Calculated properties

Within r2SCAN meta-GGA, cleavage along the (211) plane of aluminum (Al) [Fm-3m, #225] (bulk interplanar distance at the cut d = 0.81 Å) (remark: not checked against measurements) is found to have a relaxed work of separation (both faces together, in the 1×1 cell) of 2.20 J/m², a rigid work of separation (both faces together, unrelaxed) of 2.24 J/m², a peak traction (in rigid separation) of 14.2 GPa, an opening at the peak traction of 0.54 Å and a rigid work of separation per broken bond of 0.27 eV.
Within r²SCAN+rVV10 on r²SCAN geometries, cleavage through a sheet of Ga on Cu sites in the (111) plane of Cu [Fm-3m] (4.52 Ga per nm² or 1 per 4 primitive cells of the plane, neutral cell, cut between atomic planes 2.06 Å apart) (remark: not checked against measurements) is found to have a relaxed work of separation (both faces together) of 3.31 J/m².